Simulation summary

At the transition-state theory on optB88-vdW//r2SCAN+rVV10 level, the reaction [I]* + Hf(NMe2)4 → NMe2* + [I]Hf(NMe2)3 (Hf(NMe2)4 = tetrakis(dimethylamido)hafnium) at a full inhibitor layer of iodoethane (bound by EtI → C2H4* + I* + ½ H2; 2.5 per nm²) on clean Ru(0001) surface (in-plane cell area 1.57 nm², pressure of the gas 10 Pa) (remark: not checked against measurements; from a constrained structure, not a true saddle; the products lie above the transition state; with estimated vibrations) shows a decadic logarithm of the rate coefficient in s⁻¹ for reaction out of the adsorbed state at 250 °C of -7.6.

At the PBE0-D3(BJ)//ωB97X-D3(BJ) level, the gas-phase dissociative electron attachment e⁻ + GaH(OiPr) → GaH⁻ + OiPr (remark: not checked against measurements) shows a thermochemical threshold at 0 K of 2.14 eV.

According to transition-state theory on rev-vdW-DF2//r2SCAN+rVV10, trichloro(cyclopentadienyl)hafnium adsorbed on a full inhibitor layer of aniline (bound by aniline → C6H6N* + ½ H2; 2.0 per nm²), less one molecule per cell, on clean W(110) surface (in-plane cell area 1.48 nm²) (remark: not checked against measurements; with estimated vibrations) has a kB T² d ln k_des/dT for molecular desorption at 250 °C of 2.24 eV, a base-10 logarithm of the rate constant for desorption of the intact molecule in s⁻¹ at 150 °C of -8.0, a base-10 logarithm of the rate constant for desorption of the intact molecule in s⁻¹ at 250 °C of -2.9 and a base-10 logarithm of the rate constant for desorption of the intact molecule in s⁻¹ at 350 °C of 0.6.

At the r2SCAN+rVV10 level, the etch step (*O)3SiCl + HF(g) → (*O)3SiF + HCl(g) (HF replacing Cl) on α-cristobalite SiO2(101) with 4.9 Cl per nm² (1.63 nm² cell) shows a vibrational zero-point correction to ΔE‡ with respect to the pre-reaction adsorption complex of -0.06 eV, a vibrational zero-point correction to the saddle-point energy relative to the infinitely separated reactants of -0.01 eV, a ΔZPE_ads (before reaction) of 0.05 eV and a ΔE_ZPE (separated reactants → separated products) of -0.03 eV.

According to HSE06 on r2SCAN geometries, a Zn atom (bonded to 4 O; 3.72 Å from the defect) at interstitial H (charge +1; as a hydroxyl; nearest metals Zn at 2.3 Å, Ga at 2.4 Å, Zn at 2.8 Å, In at 3.0 Å and Ga at 3.1 Å) in amorphous InGaZnO4 (remark: such values missed their lab check; a learned potential made the glass; the structure isn't a minimum in HSE06; includes a lasting rearrangement of the glass) has an electric quadrupole interaction constant C_Q(⁶⁷Zn) of 22.6 MHz.

At the HSE06-D3(BJ)//r2SCAN+rVV10 level, the reaction Cl* + H* → HCl(g) (recombinative desorption) at neighbouring atoms of two dimers in one row (Ge-Cl and Ge-H) on otherwise clean Si(001)-2×1, with its top two layers of Ge (in-plane supercell area 2.36 nm²) (remark: r2SCAN+rVV10 missed its lab check on barriers; a state with two lone dangling bonds may have a lower, spin-polarized form) shows an activation barrier of 1.24 eV and an overall activation energy, largest rise from any state to a later one, with desorption included of 1.66 eV.

At the r2SCAN + a Boltzmann size-effect model level, Ti3SiC2 (P63/mmc, hexagonal) ((0001) single crystal, transport along [11-20], fully diffuse surface scattering (p = 0)) (remark: not checked against measurements; its bulk resistivity comes from a calculation that missed its lab check) shows a film resistivity ρ at t = 5 nm, T = 295 K of 26.3 micro-ohm cm, a film resistivity ρ at t = 10 nm, T = 295 K of 21.8 micro-ohm cm and a film resistivity ρ at t = 20 nm, T = 295 K of 19.5 micro-ohm cm.

According to r2SCAN+rVV10, the etch step *AlF3 + *O + HF(g) + H2O(g) → *AlF3-F + *O-H + H2O(g) (HF splitting its H-F bond over AlF3 and O, with H2O as the proton's relay) on fluorinated α-Al2O3(0001), with 15.3 bridging F per nm² (1.37 nm² cell) has a vacuum-referenced highest occupied eigenvalue of the slab prior to the step of -9.32 eV and a vacuum-referenced lowest unoccupied eigenvalue of the slab prior to the step of -1.61 eV.

According to scalar-relativistic CCSD(T), an isolated pair of neutral Ge and Nb atoms (lowest electronic state found, classical scattering by the repulsive part of the potential, by centre-of-mass energy) (remark: not checked against measurements) has a transport cross-section σtr at E = 100 eV of 4.37 Å², a transport cross-section σtr at E = 300 eV of 2.70 Å², a transport cross-section σtr at E = 1000 eV of 1.45 Å² and a transport cross-section σtr at E = 3000 eV of 0.784 Å².

According to ωB97M-V//ωB97X-D3(BJ), the gas-phase dissociation VO(OiPr)⁻ → V(OiPr) + O⁻ (remark: not checked against measurements; unsure, as CCSD(T) disagrees) has a ΔE_diss(0 K) of 6.15 eV.

At the PBEsol on HSE06 geometries level, the titanium vacancy (V_{Ti}) in tetragonal SrTiO3 (I4/mcm, tetragonal) (charge -3, spin 1/2, about C1 symmetry, nucleus: O with 2 Ti at 1.90 to 2.06 Å and 3 Sr at 2.68 to 2.83 Å, 5.12 Å from the atom with the most spin) (remark: this charge is never the stable one; some of the distortion may be the host's own) shows a ¹⁷O isotropic hyperfine coupling constant of -3.26 MHz, an anisotropic ¹⁷O hyperfine coupling constant b (A∥ = a + 2b) of -6.32 MHz, a quadrupolar coupling constant χ of oxygen-17 of -0.91 MHz and a N↑ − N↓ in the atom's Voronoi cell of 0.041 electrons.

At the r2SCAN+rVV10 level, hexafluoroacetylacetone (enol) adsorbed on θ-TaN(0001), with a full layer of NH in the places of the next N (molecularly adsorbed at 1.12 per nm²) (remark: an idealized termination) shows a shortest H-bond distance r(H···O), surface N-H donor of 2.29 Å, a largest-magnitude change in C-O bond length on adsorption (signed) of 0.020 Å, a largest-magnitude change in C-F bond length on adsorption (signed) of 0.013 Å and a largest C-C bond length change upon adsorption of -0.010 Å.

At the harmonic transition-state theory on optB88-vdW//rev-vdW-DF2 level, the reaction HCHO* → CH2* + O* on Al/Sc-terminated Al3Sc(111) (remark: the same calculation in rev-vdW-DF2 missed its lab check on barriers) shows a base-10 logarithm of the forward reaction rate constant in s⁻¹ at 200 °C of 7.3, a base-10 logarithm of the forward reaction rate constant in s⁻¹ at 300 °C of 8.4, a base-10 logarithm of the forward reaction rate constant in s⁻¹ at 400 °C of 9.2, a log₁₀(k_−1/s⁻¹), reverse step, per site with θ = 1 for each reacting adsorbate, T = 300 °C of -9.6 and a log10 of the reactive sticking coefficient at 300 °C of 0.0.

According to harmonic transition-state theory on optB88-vdW//rev-vdW-DF2, the reaction NH3* + Cl* → NH2* + HCl* on Al/Rh-terminated RhAl(110) (remark: the same calculation in rev-vdW-DF2 missed its lab check on barriers; only an estimate, as no saddle converged) has a log10 of the forward rate constant in s⁻¹ at 200 °C, per site at unit coverages of -1.8, a log10 of the forward rate constant in s⁻¹ at 300 °C, per site at unit coverages of 0.6, a log10 of the forward rate constant in s⁻¹ at 400 °C, per site at unit coverages of 2.3 and a log₁₀(k_−1/s⁻¹), reverse step, per site with θ = 1 for each reacting adsorbate, T = 300 °C of 10.4.

At the ωB97M-V//r2SCAN+rVV10 level, the reaction N-H* + N-Si(SiCl3)Cl2* → (N)2Si(SiCl3)Cl* + HCl (later ligand exchange; following N-H* + Si2Cl6 → N-Si(SiCl3)Cl2* + HCl; the grafted Si is bonded to one NH of the surface; SiCl3 = trichlorosilyl) on β-Si3N4(0001) with 6.0 NH2 and 6.0 NH per nm² (1.50 nm² cell) (remark: r2SCAN+rVV10 missed its lab check on barriers; may be largely strain; other bonds change too; the saddle may be that of another motion) shows an energy barrier of the reverse surface reaction, from adsorbed products of 0.76 eV and an overall activation energy, largest rise from any state to a later one, with desorption included of 1.78 eV.

At the HSE06-D3//r2SCAN+rVV10 level, SiH2(NMe2)2 adsorbed on bare monoclinic HfO2(-111) (coverage 0.76 per nm², intact) (remark: not checked against measurements) shows an E_slab+ads − E_slab − E_ads,free of -2.46 eV.

At the r2SCAN-D4//ωB97X-D3(BJ) level, the dipolar dissociation (DD) channel e⁻ + WF4 → F⁻ + [WF3]⁺ + e⁻ (gas phase) (remark: not checked against measurements; a ground state's spin is unsure) shows a thermochemical threshold at 0 K of 10.55 eV.

According to DD-PBE0, one N atom replacing one O atom in amorphous In-Ga-Zn oxide (In:Ga:Zn atomic ratio 1:4:1) (first shell of the O site before the defect is introduced: Ga at 1.82 Å, Zn at 1.96 Å, In at 2.08 Å) (remark: a learned potential made the glass; not checked against measurements, and a related check on crystals missed; one site in one model) has a reaction energy for filling the oxygen vacancy with ½N2 (charge state 0 → -1, Fermi level at the CBM, negative if favorable) of 0.16 eV and a reaction energy for filling the oxygen vacancy with ½N2 (charge state +2 → -1, Fermi level at the CBM, negative if favorable) of -2.48 eV.

At the LAK on r2SCAN geometries level, InAs (F-43m) with Ge on 1.56% of the As sites (2.8×10²⁰ cm⁻³) (periodic array of neutral dopants, at the undoped r2SCAN+rVV10 lattice, no spin-orbit coupling) (remark: the same calculation in HSE06 missed its lab check) shows a ΔEBM (pristine host, rigid-band model, equal hole density) of 0.239 eV, a Drude effective mass for an equal density of holes in the rigid bands of the undoped host of 0.482 m₀ and an unscreened plasma energy of the undoped host in the rigid-band approximation at the same hole concentration of 0.891 eV.

According to r2SCAN ΔSCF on r2SCAN+rVV10 geometries, an N atom (in C3H8N; bonded to 2 C, and to Si of the surface) of the adsorbed product of the step Hf(NEtMe)4 → Hf(NEtMe)3* + NEtMe* on bare (100)-oriented silicon surface with asymmetric dimers in a primitive (2×2) pattern (adsorbate coverage of 0.85 per nm²) (remark: its lab check passed, but had no case like this; the product may have lower forms) has an EB(N 1s) (adsorbate-free surface E_vac = 0, calibrated to one experimental line) of 403.02 eV.

According to rev-vdW-DF2, an ordered monolayer of the thiol C12H26S (R-SH → RS* + ½ H2, R = dodecyl) on bare Pt(111) surface (coverage 4.28 molecules nm⁻², 2 per surface cell) (remark: this kind of calculation missed its lab check; such tilts were far too large) has an average tail tilt angle from the surface normal of 40 degrees.

According to HSE06 on r2SCAN geometries, a Ga atom (bonded to 4 O; 3.42 Å from the defect) at interstitial H (charge -1; as a hydroxyl; nearest metals In at 2.5 Å, Zn at 2.5 Å, In at 2.6 Å, In at 2.6 Å and Zn at 2.7 Å) in amorphous phase of In-Ga-Zn-O with 2:1:1 cation stoichiometry (remark: such values missed their lab check; a learned potential made the glass; metals trap two of the electrons, and in HSE06 such forms are almost never as stable as charge +1; the sign means little, as η is near 1) has a ⁷¹Ga quadrupole coupling constant (C_Q) of 15.7 MHz.

At the RPBE//r2SCAN+rVV10 level, the etch step *NH + HCl(g) → Cl (on 1 Zr) + *NH-H (HCl splitting its H-Cl bond; once the site has reacted with 1 HCl) on bare ZrN(100) (1.36 nm² cell) (remark: not checked against measurements; its electronic state is in doubt) shows an energy of adsorption before the reaction step (negative if bound) of -0.20 eV.

At the r2SCAN-D4//ωB97X-D3(BJ) level, the gas-phase dissociation MoCl4(PMe3) → MoCl4 + PMe3 (remark: not checked against measurements) shows a bond cleavage energy at 0 K of 1.39 eV.

According to r2SCAN+rVV10, polar orthorhombic (Pca21) ZrO2 with Y on 12.5% of the cation sites and Ta on 12.5% of the cation sites (stress-free, one quasi-random Zr24Y4Ta4O64 cell) has an εr^S (static, mean) of 26.0, a static relative permittivity εr along the long axis a at constant strain of 22.0, a clamped static relative permittivity along b of 28.1 and an ε33^S (static, polar axis c) of 27.9.

According to r2SCAN with HSE06 band edges, ruthenium in an interstitial position (Ru_{i}) in GaAs (remark: a lower state may be missing; spin-orbit coupling matters here, and is left out; less sure for a partly filled d or f shell) has an ε(1+/0) − Ev of 0.57 eV and an Ec − ε(1+/0) of 0.79 eV.

According to DFT-r2SCAN, an O atom (bonded to 4 Zn; 3.88 Å from the defect) at interstitial H (charge -1; as a hydroxyl; nearest metals Zn at 2.3 Å, Zn at 2.3 Å, In at 2.5 Å, Zn at 2.6 Å and Zn at 2.6 Å) in amorphous indium-zinc oxide (1:5 In:Zn) (remark: such values missed their lab check; a learned potential made the glass; it may ionize in a larger cell; metals trap two of the electrons, and in HSE06 such forms are almost never as stable as charge +1; includes a lasting rearrangement of the glass) has a C_Q (e²qQ/h) of ¹⁷O of 2.85 MHz and a ηQ of 0.41.

At the ωB97M-V//ωB97X-D3(BJ) level, dissociative electron attachment to gas-phase RhS2 yielding RhS⁻ + S (remark: not checked against measurements; a ground state's spin is unsure; a species has a lower, rearranged form) shows a thermochemical threshold at 0 K of 1.25 eV.

According to PBEsol (partly with r2SCAN force constants) + T-matrix and Boltzmann transport, manganese incorporated on the aluminum sublattice (Mn_{Al}) in AlN (isotropic average, defect density 1e20 cm-3, +2 charge state, 2 unpaired spins, electron-phonon scattering not included) (remark: the same calculation in r2SCAN missed its lab check on dopants that give free carriers; the defect's scattering is probably a little low; leaves out scattering by the defect's spin or reorientation) has a phononic thermal conductivity kph at 200 K of 272 W/(m K), a phononic thermal conductivity kph at 400 K of 129 W/(m K) and a phononic thermal conductivity kph at 600 K of 87.6 W/(m K).

At the transition-state theory on optB88-vdW//r2SCAN+rVV10 (no better than guessing on published processes) level, the initial uptake of Hf(NO3)4 after the inhibitor acetic acid (100 Pa; a layer with a one-molecule gap in each cell wherever it stays) on bare W(110) versus amorphous Si3N4 with surface densities of 4.3 nm⁻² NH2 and 4.3 nm⁻² NH (p_precursor = 10 Pa) (remark: r2SCAN+rVV10 missed its lab check on sticking probabilities; first steps on ideal surfaces, not a film's selectivity; one patch of a glass that a learned potential made; the slab has a lower form; this approach missed its lab check on selectivity; uptake on W(110) is rough) shows a log10 of the uptake selectivity for W(110) over Si3N4 (ratio of rates) at 250 °C of 5.6 and a log10 of the uptake selectivity for W(110) over Si3N4 (ratio of rates) at 350 °C of 5.8.

At the HSE06 ΔSCF level, an O atom (bonded to 1 Si at 1.66 Å and 1 Al at 1.82 Å with an angle of 129°; 1.1 Å into the amorphous Si3N4 from the interface) in a stack of amorphous Al2O3/amorphous Si3N4 heterostructure (remark: atoms' shifts narrowly missed their lab check; one small model of the interface; the band offset between the layers probably has the wrong sign) shows an O 1s CLS vs. mean BE inside a-Al2O3 of -1.44 eV.

At the DFT-HSE06 level, near-interface V_O in a SiO2/Si3N4 stack (d = 1.4 Å from interface 2 into a-SiO2, local coordination 2 × Si) (remark: one site in one model) shows a net spin magnetic moment in charge state +2 of 0.00 μB and a shortest distance between Si atoms on opposite sides of the vacancy, charge state +2 of 4.03 Å.